Simulation summary

NaTlSO₄ (P31c, No. 159) by r2SCAN (remark: has imaginary modes) => largest imaginary phonon frequency -13 cm-1, phonon cut-off frequency ν_max 1160 cm-1, highest LO phonon frequency at Γ 1160 cm-1
Na4CoAuO5 (Cmcm) by r2SCAN+U (remark: has imaginary modes) => largest imaginary phonon frequency -54 cm-1, phonon cut-off frequency ν_max 762 cm-1, highest LO phonon frequency at Γ 762 cm-1
La₃BiO₄Se₃ (Amm2, No. 38) by r2SCAN (remark: has imaginary modes) => largest imaginary phonon frequency -16 cm-1, phonon cut-off frequency ν_max 509 cm-1, highest LO phonon frequency at Γ 499 cm-1
Sr₂La₂CoW₂O₁₂ (R3̄m, No. 166) by r2SCAN+U (remark: has imaginary modes) => largest imaginary phonon frequency -190 cm-1, phonon cut-off frequency ν_max 872 cm-1
RbK₂TbV₂O₈ (P3̄m1, No. 164) by r2SCAN (remark: has imaginary modes) => largest imaginary phonon frequency -33 cm-1, phonon cut-off frequency ν_max 997 cm-1, highest LO phonon frequency at Γ 996 cm-1
Ca₂AlRuO₆ (C2/m, No. 12) by r2SCAN (remark: has imaginary modes) => largest imaginary phonon frequency -109 cm-1, phonon cut-off frequency ν_max 816 cm-1
CaSn₂S₄ (Pnma, No. 62) by r2SCAN+rVV10 (remark: has imaginary modes) => largest imaginary phonon frequency -16 cm-1, phonon cut-off frequency ν_max 387 cm-1, highest LO phonon frequency at Γ 387 cm-1
Ba₈Sb₄OF₂ (I4/mmm, No. 139) by r2SCAN+rVV10 (remark: has imaginary modes) => largest imaginary phonon frequency -90 cm-1, phonon cut-off frequency ν_max 378 cm-1, highest LO phonon frequency at Γ 291 cm-1
MnN2F4 (C2/m) by r2SCAN+U+rVV10 (remark: has imaginary modes) => largest imaginary phonon frequency -36 cm-1, phonon cut-off frequency ν_max 2420 cm-1
SrPdCl₆ (R3̄m, No. 166) by r2SCAN+rVV10 (remark: has imaginary modes) => largest imaginary phonon frequency -58 cm-1, phonon cut-off frequency ν_max 365 cm-1, highest LO phonon frequency at Γ 348 cm-1
Ac4PdO7 (C2/m) by r2SCAN (remark: has imaginary modes) => largest imaginary phonon frequency -126 cm-1, phonon cut-off frequency ν_max 595 cm-1, highest LO phonon frequency at Γ 572 cm-1
Ca₃NbO₆ (P2₁/c, No. 14) by r2SCAN (remark: has imaginary modes) => largest imaginary phonon frequency -286 cm-1
CsCu₂I₃ (Cmcm, No. 63) by r2SCAN+rVV10 (remark: has imaginary modes) => largest imaginary phonon frequency -40 cm-1, phonon cut-off frequency ν_max 158 cm-1, highest LO phonon frequency at Γ 158 cm-1
CaAg₂GeS₄ (I222, No. 23) by r2SCAN (remark: has imaginary modes) => largest imaginary phonon frequency -61 cm-1, phonon cut-off frequency ν_max 407 cm-1, highest LO phonon frequency at Γ 407 cm-1
Gd₃Bi₂O₈ (Cm, No. 8) by r2SCAN (remark: has imaginary modes) => largest imaginary phonon frequency -422 cm-1
Bi2Ga4O9 (Pbam) by r2SCAN (remark: has imaginary modes) => largest imaginary phonon frequency -38 cm-1, phonon cut-off frequency ν_max 877 cm-1, highest LO phonon frequency at Γ 877 cm-1